First-principles data

DD-r2SCANH predicts that In3AlS6 (Cm) (strained +2.4% in shear between [100] and [010]) (remark: doubtful: the cells may differ in a second way, such as a distortion that only some of them made, so their differences needn't come from the stated change) has a calculated lowest direct bandgap of 2.297 eV.
hybrid DFT (HSE06) gives Ba2MgB2O6 (C2/m) a calculated lowest direct bandgap of 6.754 eV.